- tetragonal Pt3Ge (I4/mcm), at 3 GPa: r2SCAN meta-GGA lattice constant a 5.508 Å, lattice constant c 7.966 Å, density 18.08 g/cm³, mean distance to the nearest neighbour 2.557 Å, shortest distance from Ge to its first shell of neighbours 2.492 Å, longest distance from Ge to its first shell of neighbours 3.116 Å
- orthorhombic Si2C3 (Imma), ε_biax = +0.8% in the (010) plane: r2SCAN+D3(BJ) lattice constant a 2.515 Å, lattice constant b 20.02 Å, lattice constant c 4.402 Å, density 2.763 g/cm³, mean distance to the nearest neighbour 1.668 Å, shortest distance from C to its first shell of neighbours 1.459 Å